BaSrGe (space group No. 216) | PET-OMAD-S (machine-learned potential) | longitudinal sound speed in the polycrystalline material 3.017 km s⁻¹ | S-wave velocity of the polycrystalline material 1.558 km s⁻¹ | ΘD (elastic) 153.4 K
ordered Ba0.5Ca0.5Mg3La2 (space group No. 139) | PBEsol | longitudinal sound speed in the polycrystalline material 3.741 km s⁻¹ | S-wave velocity of the polycrystalline material 2.177 km s⁻¹ | ΘD (elastic) 228.0 K
HfNb2Mo3 (space group Cmmm) | PBEsol | longitudinal sound speed in the polycrystalline material 5.258 km s⁻¹ | S-wave velocity of the polycrystalline material 2.515 km s⁻¹ | ΘD (elastic) 329.3 K
Fe2Pt3Mn (space group No. 12) | PBEsol (remark: not the ground state) | longitudinal sound speed in the polycrystalline material 4.695 km s⁻¹ | S-wave velocity of the polycrystalline material 2.539 km s⁻¹ | ΘD (elastic) 353.2 K
ordered AlAs0.5Sb0.5 (space group No. 25) | PBEsol | longitudinal sound speed in the polycrystalline material 5.133 km s⁻¹ | S-wave velocity of the polycrystalline material 2.885 km s⁻¹ | ΘD (elastic) 323.3 K
PtAs2 (platinum diarsenide) (space group No. 205) | PET-OMAD-S (machine-learned potential) | longitudinal sound speed in the polycrystalline material 4.797 km s⁻¹ | S-wave velocity of the polycrystalline material 2.687 km s⁻¹ | ΘD (elastic) 340.3 K [experiment: Debye temperature 325 K (approximate)]
ordered Cu2ZnSiSe0.5S3.5 (space group No. 6) | PBEsol | longitudinal sound speed in the polycrystalline material 5.627 km s⁻¹ | S-wave velocity of the polycrystalline material 2.907 km s⁻¹ | ΘD (elastic) 370.3 K
ordered Y3Al0.5Ga0.5N (space group No. 225) | PBEsol | longitudinal sound speed in the polycrystalline material 6.033 km s⁻¹ | S-wave velocity of the polycrystalline material 3.685 km s⁻¹ | ΘD (elastic) 439.9 K